Calculated properties

At the transition-state theory on rev-vdW-DF2//r2SCAN+rVV10 level, the reaction O-H* + Hf(MeCp)2Me2 → O-Hf(MeCp)2Me* + CH4 (Hf(MeCp)2Me2 = dimethylbis(methylcyclopentadienyl)hafnium) at a full inhibitor layer of (dimethylamino)trimethylsilane (bound by SiMe3(NMe2) + H* → SiC3H9* + C2H7N; 2.8 per nm²) on amorphous SiO2 with 4.1 OH per nm² (1.45 nm² cell, gas at 10 Pa) (remark: not checked against measurements; from a constrained structure, not a true saddle; one patch of a glass that a learned potential made; the slab has a lower form; with estimated vibrations) shows a kB T² d ln k/dT for the reaction from the adsorbed state at 250 °C of 2.43 eV, a log10 of the forward rate constant from the adsorbed state (s⁻¹) at 250 °C of -11.2 and a log10 of the reaction probability at 250 °C of -24.9.